## Sr$_3$Mg$_2$As$_2$Se$_2$ (R-3m)
r2SCAN+rVV10 results
shear modulus: 36 GPa
Young's modulus: 86 GPa

## T′-lanthanum copper oxide
r²SCAN results
shear modulus: 65 GPa
Young's modulus: 169 GPa
experiment: La2CuO4 (Cmce): shear modulus 62.92 GPa (ceramic, corrected to zero porosity), Young's modulus 161.1 GPa (ceramic, corrected to zero porosity)

## AgCuIn$_2$Se$_4$ (I-4)
r²SCAN results
shear modulus: 18 GPa
Young's modulus: 49 GPa

## Cu$_7$Sn$_6$Bi$_3$ (R-3m)
r2SCAN+rVV10 results
shear modulus: 32 GPa
Young's modulus: 85 GPa